Calculated properties

With DD-r2SCAN, we obtain for O on As's site next to a vacancy of As in zinc-blende GaAs (F-43m) (net spin 1 μB at charge -1 and 0 μB at charge -2, in a metastable form at charge -1) (remark: one charge is never the lowest (negative U); the same atoms are lower as another defect; one vibration describes it poorly; the carrier moves to other atoms on the way, and a lower barrier may exist; such barriers missed their lab check, and real ones can be far lower) an activation barrier for capture of a hole at charge -2, Marcus model of 0.19 eV.

Calculations on Ba on Zr's site in monoclinic ZrO2 (P21/c) (net spin 1 μB at charge -1 and 0 μB at charge -2) with DFT-HSE06 (remark: one charge is never the lowest (negative U); the host also self-traps holes; such barriers missed their lab check, and real ones can be far lower) yield an activation barrier for capture of a hole at charge -2, Marcus model of 0.00 eV.

Calculations on Sn on La's site in hexagonal La2O3 (P-3m1) (net spin 0 μB at charge -1 and 1 μB at charge -2, in a metastable form at charge -1) with DD-r2SCAN (remark: one charge is never the lowest (negative U); one vibration describes it poorly; the host also self-traps holes; from an extrapolated curve; such barriers missed their lab check, and real ones can be far lower) yield an activation barrier for capture of a hole at charge -2, Marcus model of 1.89 eV.

With DFT-r2SCAN, we obtain for a Rh_Hf center in HfZrO4 (Pc) (net spin 1 μB at charge -4 and 0 μB at charge -5, in a metastable form at charge -4) (remark: it has rearranged away from the named sites; one charge is never the lowest (negative U); the host also self-traps holes; such barriers missed their lab check, and real ones can be far lower) an activation barrier for capture of a hole at charge -5, Marcus model of 1.49 eV.

With HISS, we obtain for As on N's site in wurtzite AlN (P63mc) (net spin 1 μB at charge +1 and 0 μB at charge 0) (remark: such barriers missed their lab check, and real ones can be far lower) an activation barrier for capture of a hole at charge 0, Marcus model of 0.15 eV.

Calculations on Ni_i-In_Si in Si (net spin 1 μB at charge 0 and 0 μB at charge -1, in a metastable form at charge 0) with DD-r2SCAN (remark: depends on the cell's size; such barriers missed their lab check, and real ones can be far lower) yield an activation barrier for capture of a hole at charge -1, Marcus model of 0.42 eV.

Calculations on N on O's site in anatase TiO2 (I41/amd) (net spin 2 μB at charge +3 and 1 μB at charge +2, in a metastable form at charge +2) with DFT-HSE06 (remark: one charge is never the lowest (negative U); such barriers missed their lab check, and real ones can be far lower) yield a non-radiative electron-capture barrier by Marcus theory, starting from charge state +3 of 0.01 eV.

Calculations on a V_P center in GaP (net spin 1 μB at charge -2 and 0 μB at charge -3) with DFT-HSE06 (remark: one charge is never the lowest (negative U); the same atoms are lower as another defect; other motions may carry the capture; the carrier changes its orbital on the way; such barriers missed their lab check, and real ones can be far lower) yield an activation barrier for capture of a hole at charge -3, Marcus model of 1.42 eV.